First-principles data

1. (10-10)-oriented Ag3Pd2Mg4 surface in P-3m1, film 11.7 angstroms in thickness: MACE-MPA-0 (machine-learned potential) surface energy per unit area 1.05 J/m2
2. (10-10)-oriented potassium chromium disulfide surface in P-3m1, film 12.4 angstroms in thickness: SCAN (remark: doubtful: it includes the strain energy of another functional's geometry) surface energy per unit area 0.52 J/m2
3. Y5P4Sb in R-3m, (11-20) surface, 4.0 Å film: GGA-PBEsol surface energy per unit area 1.26 J/m2
4. (100)-oriented D022 Ni3W surface, film 5.3 angstroms in thickness: HISS+SOC (remark: doubtful: it includes the strain energy of another functional's geometry) surface energy per unit area 3.10 J/m2
5. (101)-oriented ZnNiTi4 surface in P4/mmm, film 11.4 angstroms in thickness: r²SCAN surface energy per unit area 2.26 J/m2
6. (010)-oriented Cu2CoSc3 surface in Cmmm, film 13.4 angstroms in thickness: r²SCAN (remark: doubtful: it includes the strain energy of another functional's geometry) surface energy per unit area 1.34 J/m2
7. B11 TiAg in P4/nmm, (101) surface, 5.4 Å film: r²SCAN surface energy per unit area 1.74 J/m2
8. (001)-oriented AgAu surface in Pmma, film 20.0 angstroms in thickness: GGA-PBEsol surface energy per unit area 1.03 J/m2